Computed values

r2SCAN meta-GGA predicts that rock-salt MnO (Fm-3m) (remark: not the ground state) has a bulk modulus B of 171 GPa. Experiment gives MnO (Fm-3m) a bulk modulus of 144 GPa (298 K, isothermal).

GGA-PBE predicts that RuCoAl2 (#225) has a bulk modulus B of 191 GPa.

PET-OMat-S (machine-learned potential) predicts that ordered Sn0.2Si0.8C (#156) has a bulk modulus B of 179 GPa.

PET-OMat-S (machine-learned potential) gives HfNbO4 (P21212) a bulk modulus B of 201 GPa.

PET-MAD-S 1.6 (machine-learned potential) predicts that Ti3VB4 (#6) has a bulk modulus B of 181 GPa.

SevenNet-0 (machine-learned potential) gives CsCl-type cesium iodide a bulk modulus B of 10 GPa. Measurements on it find a bulk modulus of 12.7 GPa.

PET-OMat-S (machine-learned potential) predicts that ordered W0.375Mo0.625 (#35) has a bulk modulus B of 264 GPa.

PET-OMAD-S (machine-learned potential) predicts that NbAl (#65) has a bulk modulus B of 144 GPa.

PET-OMAD-S (machine-learned potential) gives Sc5N4P (#12) a bulk modulus B of 148 GPa.

GGA-PBE gives ZrSiC2 (#186) a bulk modulus B of 157 GPa.

DFT-LDA predicts that K2Na2PBr (#99) has a bulk modulus B of 21 GPa.

PET-OMat-S (machine-learned potential) predicts that HfZrGa6 (I4mm) has a bulk modulus B of 93 GPa.

MACE-MPA-0 (machine-learned potential) gives Zr5C2N3 (#139) a bulk modulus B of 256 GPa.

PET-OMAD-S+D3(BJ) (machine-learned potential) predicts that In2PI (#160) has a bulk modulus B of 25 GPa.

GGA-PBE gives Na2Be3S4 (#187) (remark: doubtful) a bulk modulus B of 39 GPa.

r²SCAN+rVV10 predicts that B2NP (#187) has a bulk modulus B of 95 GPa.